Computed values

formula, case, theory, remark, oxygen–hydrogen bond length [angstrom], oxygen–aluminum bond length [angstrom], surface–adsorbate O–Sn bond length [angstrom]
amorphous Al2O3 surface with OH at an areal density of 7.2 nm⁻², "surface O atom (bonded to H and Al, and to Sn of the adsorbate; 0.2 Å below the adsorbate-free surface's top heavy atom) beside intact adsorbed SnCl4, coverage 0.90 per nm²", r²SCAN+rVV10, "one small patch, and a learned potential made the glass; the surface is metastable, as it has a lower form", 0.97, 1.81, 2.20